Computed values

Within hybrid DFT (HSE06), Na₂Te (sodium telluride) [Fm-3m] is found to have a magnetic moment of 0.00 μ_B/atom. Si₆TiV₂ [C222] was studied in DFT (r2SCAN), where its magnetic moment equals 0.00 μ_B/atom. Within DFT (r2SCAN), pyrochlore Mn₂O₇Sc₂ (remark: the magnetic order is undecided) is found to have a magnetic moment of 0.55 μ_B/atom. CuEuFSe [P4/nmm] was studied in DFT (r2SCAN) (remark: the magnetic order is undecided), where its magnetic moment equals 1.75 μ_B/atom. Within r²SCAN+rVV10, C₈O₇P₂Sn₂ [P1] is found to have a magnetic moment of 0.00 μ_B/atom. Within r²SCAN+rVV10, Br₄Fr₃Ra₂Sb [P4/mmm] is found to have a magnetic moment of 0.00 μ_B/atom. Within DFT-PBE, CrNa₂Se₂ [Cmc2₁] is found to have a magnetic moment of 0.00 μ_B/atom. Within r²SCAN+rVV10, HfLi₂N₂ [P-3m1] is found to have a magnetic moment of 0.00 μ_B/atom. Within DFT (r2SCAN), LaIrF6 [R-3m] is found to have a magnetic moment of 0.00 μ_B/atom. Cs₃SbS₄ (cesium tetrathioantimonate) [R3c] was studied in DFT (r2SCAN), where its magnetic moment equals 0.00 μ_B/atom. SrSiF₆ (strontium fluorosilicate) [Fm-3m] was studied in DFT (r2SCAN), where its magnetic moment equals 0.00 μ_B/atom. B₂Ta₂W [P4/mbm] was studied in DFT-PBE, where its magnetic moment equals 0.00 μ_B/atom. Fe₂Li₃Na₅O₁₀ [P-1] was studied in r²SCAN+U, where its magnetic moment equals 0.00 μ_B/atom. GaSbTe [Pmc2₁] was studied in rev-vdW-DF2, where its magnetic moment equals 0.00 μ_B/atom. As₂O₆Pb [P-31m] was studied in hybrid DFT (HSE06), where its magnetic moment equals 0.00 μ_B/atom. Mn₂O₆Ti [Pm] was studied in r²SCAN+rVV10 (remark: the magnetic order is undecided), where its magnetic moment equals 0.33 μ_B/atom.